* amorphous SiO₂ film surface with an areal OH density of 4.1/nm², bis(ethylcyclopentadienyl)ruthenium adsorbed on a full inhibitor layer of dichlorodimethylsilane (bound by SiMe2Cl2 + H* → SiC2H6Cl* + HCl; 2.8 per nm²), less one molecule per cell,, lateral cell area: 1.45 nm²: rev-vdW-DF2//r²SCAN+rVV10 (remark: not checked against measurements; one patch of a glass that a learned potential made; the slab has a lower form) molecular adsorption energy (negative if bound) -0.75 eV
* bare Pt(111), one impact of a neutral 6.8 eV Xe atom, incident at 45° from the normal, on a line that passes 1.40 Å from Pt at the top and 1.12 Å from Pt at the top, slab at 0 K, depths below the host's highest atom, negative above it: r²SCAN molecular dynamics (remark: one trajectory, not a mean) depth of the impinging particle after 1.3 fs of simulation time -4.31 angstrom, depth of the impinging particle after 24 fs of simulation time -3.80 angstrom, depth of the impinging particle after 44.4 fs of simulation time -3.33 angstrom, depth of the impinging particle after 64.8 fs of simulation time -2.87 angstrom, depth of the impinging particle after 85.7 fs of simulation time -2.42 angstrom, depth of the impinging particle after 107.9 fs of simulation time -2.01 angstrom
* amorphous mixed oxide of indium, gallium and zinc in the atomic proportions 1:1:2, O atom (bonded to 3 In and 1 Zn; 3.52 Å from the defect) at an O vacancy (charge +2; the missing O was bonded to 2 In and 2 Zn; nearest metals In at 2.0 Å, Zn at 2.4 Å, In at 2.5 Å, Zn at 3.2 Å and Zn at 3.3 Å): LAK on r²SCAN geometries (remark: such values missed their lab check; a learned potential made the glass; includes a lasting rearrangement of the glass) C_Q(¹⁷O) -2.31 MHz
* electron-induced dipolar dissociation of gaseous CH₂OH into H⁻ and HOCH⁺, parent molecule: hydroxymethyl radical: B2GP-PLYP-D3(BJ)//ωB97X-D3(BJ) (remark: not checked against measurements) thermochemical onset at 0 K 11.74 eV